Compound & Space group & Case & Theory & Remark & Result \\
\hline
Si in place of one Rh atom 1.2 Å below the Rh(110) surface & - & - & r2SCAN+rVV10 on rescaled rev-vdW-DF2 geometries & the same calculation in rev-vdW-DF2 missed its lab check on pure metals & substitutional formation energy E$_{form}$ (Si supplied by solid silicon, Rh removed to solid rhodium) -1.90 eV; E$_{seg}$ (vs. equivalent site 5.2 Å deep, negative when this site is preferred) -0.45 eV \\
BN & F-43m & point defect $\mathrm{In_{B}}$, charge state 0, 1×10²⁰ defects per cm³ & r2SCAN + T-matrix and Boltzmann transport & this method missed its lab check & loss of lattice thermal conductivity (LTC) at 300 K 64 %; 1/κ$_{defective}$ − 1/κ$_{pristine}$ at 300 K 2.1 m K/kW \\
the reaction Ta(NH3)F* → Ta(NH2)(HF)* on N-terminated ε-TaN(10-11) & - & - & r2SCAN+rVV10//rev-vdW-DF2 & this method puts whole depositions too far uphill & reaction energy for separately adsorbed reactants and products 1.57 eV \\
unsupported 8-cation-layer HfO$_{2}$ (001) slab cleaved from the tetragonal P42/nmc phase & - & indexed using lattice constants 3.6 × 3.6 × 5.2 Å, uncoated, variable-cell relaxation in plane, as-cut area basis & HSE06 on r2SCAN+rVV10 geometries & not checked against measurements; the film left that phase as it relaxed, and what it became depends on the search & surface excess energy per unit area relative to the parent crystal, averaged over both sides 0.768 J/m²; E$_{rel}$ (reference: bulk monoclinic P21/c) 307.1 meV per cation; absolute vacuum-level difference between the two surfaces 0.00 eV \\